Simulation summary

compound  space group  system  functional  remark  density of states N(E) averaged over approximately E_F ± 0.2 eV [states/eV per atom]
intermetallic Pd3Ag4  #71  (100) surface plane, 4.2 Å film  DFT-HSE06  doubtful  0.298